Computed values

1. Ag4CdIn [F-43m], (100) surface: DFT-r2SCAN (remark: perhaps lowered by a distortion) surface energy 0.73 J/m²
2. InSr$_3$Zn [No. 11], (100)-oriented surface: DFT-r2SCAN surface energy 0.48 J/m²